DFT results

crystal & space group & method & formation energy [eV per atom] & expt. \\
\hline
Be3TeSe2 & P31 & r²SCAN+rVV10 & -0.75 & - \\
Cs2Au & Pbcn & r2SCAN meta-GGA & -0.21 & - \\
cubic SrTiO3 & Pm-3m & r2SCAN meta-GGA & -3.45 & formation enthalpy = -1670.7 kJ/mol (cubic, 298 K) \\
InZr3N4 & R-3m & r2SCAN meta-GGA & -1.36 & - \\